DFT results

SevenNet-l3i5 (machine-learned potential) predicts that GaInCu<sub>2</sub>Te<sub>4</sub> (space group I-4) has an E<sub>form</sub> of -0.29 eV/atom. PBE predicts that TaBiCa<sub>3</sub>O<sub>7</sub> (space group I4mm) has an E<sub>form</sub> of -2.36 eV/atom. PBEsol gives PtRu<sub>3</sub> (space group Pmm2) an E<sub>form</sub> of 0.04 eV/atom. MACE-MPA-0+D3(BJ) (machine-learned potential) gives GeSiO4 (space group P21) an E<sub>form</sub> of -2.40 eV/atom. PBEsol gives ZnSn<sub>5</sub>O<sub>6</sub> (space group P-3m1) an E<sub>form</sub> of -0.94 eV/atom. PET-OMat-S (machine-learned potential) predicts that Ge<sub>2</sub>SnN<sub>4</sub> (space group Cc) has an E<sub>form</sub> of 0.11 eV/atom. r2SCAN+rVV10 predicts that In<sub>4</sub>C<sub>2</sub>Sn (space group R3m) (remark: doubtful: it includes the strain energy of another functional's geometry) has an E<sub>form</sub> of 0.68 eV/atom. PET-OMat-S (machine-learned potential) predicts that YAlB2N4 (space group Pm) has an E<sub>form</sub> of -0.96 eV/atom. LAK predicts that ordered MnSe<sub>0.25</sub>Te<sub>0.75</sub> (space group P4mm) (remark: not the ground state; doubtful: it includes the strain energy of another functional's geometry) has an E<sub>form</sub> of 0.15 eV/atom. PBE+D3(BJ) gives K<sub>3</sub>ClBr<sub>2</sub> (space group P-6m2) (P-6m2 order with 19% unlike pairs) (remark: doubtful: it includes the strain energy of another functional's geometry) an E<sub>form</sub> of -1.99 eV/atom. PET-MAD-S 1.6 (machine-learned potential) predicts that Ga<sub>2</sub>CS (space group P3m1) has an E<sub>form</sub> of -0.19 eV/atom. MACE-MPA-0 (machine-learned potential) predicts that Pt<sub>2</sub>Co<sub>3</sub>Mn<sub>5</sub> (space group P4/mmm) has an E<sub>form</sub> of -0.19 eV/atom. PBE+D3(BJ) gives W<sub>3</sub>TaSe<sub>5</sub>Te<sub>3</sub> (space group Pm) an E<sub>form</sub> of -0.40 eV/atom. PBEsol gives HfMo2N3 (space group C2/m) an E<sub>form</sub> of -0.89 eV/atom. PBE+U gives Al<sub>2</sub>Ru<sub>3</sub>Gd<sub>5</sub> (space group I2<sub>1</sub>3) an E<sub>form</sub> of -0.41 eV/atom. MACE-MPA-0 (machine-learned potential) gives Ba2CeZrO6 (space group P4/mmm) an E<sub>form</sub> of -3.32 eV/atom. PBEsol predicts that Sb<sub>2</sub>AlAs<sub>3</sub> (space group P3m1) has an E<sub>form</sub> of 0.06 eV/atom. PBEsol predicts that NbCs<sub>2</sub>F<sub>6</sub> (space group P-3m1) has an E<sub>form</sub> of -2.99 eV/atom. PBEsol predicts that ordered Cd<sub>3</sub>As<sub>1.5</sub>Sb<sub>0.5</sub> (space group R-3m) has an E<sub>form</sub> of 0.13 eV/atom. PBEsol gives ordered Cd<sub>0.5</sub>Hg<sub>0.5</sub>S (space group R-3m) (remark: doubtful: it includes the strain energy of another functional's geometry) an E<sub>form</sub> of -0.28 eV/atom. PET-MAD-S 1.6 (machine-learned potential) predicts that ordered Ta<sub>0.5</sub>Nb<sub>0.5</sub>C (space group C2/m) (C2/m order) has an E<sub>form</sub> of -0.72 eV/atom. r²SCAN predicts that Mg<sub>2</sub>Cd<sub>4</sub>S<sub>3</sub>Se<sub>3</sub> (space group P-3m1) has an E<sub>form</sub> of -0.97 eV/atom. PBE predicts that TiBaF<sub>6</sub> (space group R-3) has an E<sub>form</sub> of -3.63 eV/atom. In experiments on NbN (phase not stated), the formation enthalpy is -59 kcal/mol, or -1.28 eV/atom (298 K). PBE gives delta′-NbN (space group P6<sub>3</sub>/mmc) (started as P63/mmc) an E<sub>form</sub> of -1.15 eV/atom. RPBE predicts that CdZn<sub>4</sub>MgO<sub>6</sub> (space group P3m1) (remark: doubtful: it includes the strain energy of another functional's geometry) has an E<sub>form</sub> of -1.51 eV/atom. PBE gives Cu<sub>2</sub>Br<sub>3</sub> (space group R-3c) (remark: doubtful) an E<sub>form</sub> of -0.35 eV/atom. PBE gives CuNiPt<sub>2</sub> (space group P-6m2) an E<sub>form</sub> of -0.06 eV/atom. LDA predicts that ordered PbS<sub>0.5</sub>Se<sub>0.5</sub> (space group R-3m) has an E<sub>form</sub> of -0.65 eV/atom. SevenNet-0+D3(BJ) (machine-learned potential) predicts that Sc<sub>3</sub>BiO<sub>6</sub> (space group R3) has an E<sub>form</sub> of -3.06 eV/atom. r²SCAN predicts that Pb8S2Se5Te (space group Pm) (remark: doubtful: it includes the strain energy of another functional's geometry) has an E<sub>form</sub> of -0.64 eV/atom. SevenNet-0+D3(BJ) (machine-learned potential) predicts that SnAl<sub>2</sub>BaO<sub>6</sub> (space group R32) has an E<sub>form</sub> of -2.45 eV/atom. SevenNet-l3i5 (machine-learned potential) gives AlNiCo (space group F-43m) an E<sub>form</sub> of -0.10 eV/atom.